Simulation summary

With r2SCAN ΔSCF on r2SCAN+rVV10 geometries, we obtain for an N atom (in C6H18HfN3; bonded to 2 C and Hf; one of 3 alike) of the adsorbed product of the step O-H* + Hf(NMe2)4 → O-Hf(NMe2)3* + HNMe2 on β-Si3N4 (0001) with surface densities of 6.0 nm⁻² for OH and 6.0 nm⁻² for NH (coverage 0.67 per nm²) (remark: not checked against measurements; the surface is metastable, as it has a lower form; the product may have lower forms) a core-level N 1s binding-energy shift (relative to N bonded to 2 C and Hf in gaseous Hf(NMe2)4) of 0.33 eV, an initial-state part of the N 1s shift (relative to N bonded to 2 C and Hf in gaseous Hf(NMe2)4) of 1.06 eV and a final-state (screening) part of the N 1s shift (relative to N bonded to 2 C and Hf in gaseous Hf(NMe2)4) of -0.73 eV.
With PBEsol ΔSCF on r2SCAN+rVV10 geometries, we obtain for an N atom (bonded to 2 H and C, and to Rh of the surface) of intact adsorbed aniline on uncovered (111) face of rhodium (coverage 1.01 per nm²) (remark: not checked against measurements) a core-level N 1s binding-energy shift (relative to N bonded to 2 H and C in gaseous aniline, after adding the adsorbate-free surface's work function) of 0.25 eV.
Calculations on interstitial gallium in Ga1 N1 (charge +1, atom: N with 5 Ga at 2.01 to 2.10 Å, 2.1 Å from the defect) with HSE06 ΔSCF on r2SCAN geometries (remark: such values missed their lab check) yield a core-level N 1s binding-energy shift (relative to the perfect crystal) of 0.83 eV.
With PBEsol ΔSCF on r2SCAN+rVV10 geometries, we obtain for an N atom (in a molecule with no bond to the surface; bonded to 3 C; accepting an H bond from O) of intact adsorbed NEt3 on silanol-terminated SiO2 (α-cristobalite, (101) face) with 4.9 single ≡Si–OH sites per nm² (coverage 0.61 per nm²) (remark: not checked against measurements) a core-level N 1s binding-energy shift (relative to N bonded to 3 C in gaseous NEt3) of 0.97 eV.